Within PBEsol, a Co atom occupying a Fe lattice site in Hf₂Fe₂Zn (space group P4/mbm, no. 127) (substituted fraction x = 1/12) is found to have a lattice constant a of 6.365 Å, a lattice constant c of 3.736 Å, a mean distance from the doped site to its nearest neighbour of 2.185 Å and a change in volume per atom of -0.126 %.